Computed values

- Li$_2$HgSiO$_4$ (Pnma, #62): DFT-r2SCAN bulk modulus 85 GPa
- AgCuAl$_2$Se$_4$ (I$\bar{4}$2m, #121): DFT-r2SCAN bulk modulus 66 GPa
- Na$_8$Ta$_9$N$_{18}$ (P$\bar{3}$1m, #162): DFT-r2SCAN bulk modulus 132 GPa
- copper(II) sulphide (Pbca, #61): r2SCAN+rVV10 bulk modulus 99 GPa
- lithium bismuthate (R$\bar{3}$, #148): r2SCAN+rVV10 bulk modulus 74 GPa
- ScNbBi$_2$ (P$\bar{3}$m1, #164): r2SCAN+rVV10 bulk modulus 77 GPa
- CaYSi$_2$Te$_6$ (P$\bar{1}$, #2): r2SCAN+rVV10 bulk modulus 36 GPa
- FeRh2Zn (I4/mmm): DFT-r2SCAN bulk modulus 208 GPa
- Hf$_{15}$MoC$_{16}$ (P6$_3$/mmc, #194): DFT-r2SCAN bulk modulus 252 GPa
- Co$_3$NiAlSi$_3$ (Pm, #6): DFT-r2SCAN bulk modulus 181 GPa
- KNi10Ge5 (P4/mmm): DFT-r2SCAN bulk modulus 87 GPa
- ReIrSi$_2$ (P2$_1$, #4): DFT-r2SCAN bulk modulus 206 GPa
- lanthanum orthotantalate (Pna2$_1$, #33): DFT-r2SCAN bulk modulus 154 GPa
- Si$_5$O(AsO$_4$)$_6$ (R$\bar{3}$, #148): DFT (LDA) bulk modulus 73 GPa
- TlAlO$_3$ (Pnma, #62): r2SCAN+rVV10 bulk modulus 207 GPa
- Cr$_5$N$_6$ (P6$_3$/mcm, #193): DFT-r2SCAN bulk modulus 254 GPa
- Nb$_2$Fe$_3$Al (P6$_3$/mmc, #194): DFT-r2SCAN bulk modulus 164 GPa
- AcO(NO$_3$) (P$\bar{6}$2c, #190): DFT-r2SCAN bulk modulus 72 GPa
- SrCa2O3 (P-3m1): DFT-r2SCAN bulk modulus 108 GPa
- Ba4Al5SiAsO12 (I-4): DFT-r2SCAN bulk modulus 94 GPa
- Sc$_6$In$_5$S$_{11}$ (P$\bar{3}$m1, #164): r2SCAN+rVV10 bulk modulus 52 GPa
- TiGeO$_3$ (R$\bar{3}$, #148): DFT-r2SCAN bulk modulus 37 GPa
- Co$_2$PdTe$_6$ (P$\bar{3}$1m, #162): r2SCAN+rVV10 bulk modulus 58 GPa
- TaNi2Ru (P4/mmm): DFT-PBEsol bulk modulus 264 GPa